Calculated properties

| Crystal | Case | Theory | Remark | ΔEB(Al 2p3/2) relative to the substrate line [eV] |
|---|---|---|---|---|
| a-Al2O3 functionalized with OH at 7.2 groups/nm² | surface Al atom (bonded to 5 O, and to N of the adsorbate; 1.8 Å below the adsorbate-free surface's top heavy atom) beside intact adsorbed HNEt2, surface coverage 0.90 nm⁻² | HSE06 ΔSCF on r²SCAN+rVV10 geometries | one small patch, and a learned potential made the glass; the surface is metastable, as it has a lower form | 0.61 |